At the rev-vdW-DF2 level, an ordered monolayer of the carboxylic acid C7H5F9O2 (R-COOH → RCOO* + H*, R = 1H,1H,2H,2H-perfluorohexyl, H* on a surface anion) on pristine m-HfO2(001) (2-molecule cell, 2.53 molecules/nm²) (remark: includes a rearrangement of the surface) shows a number of gauche dihedrals in the tail chains of 0 per cell, a ⟨N_bonds⟩ (molecule–surface) of 2 per molecule and an average O–Hf bond length (molecule–surface) of 2.18 Å.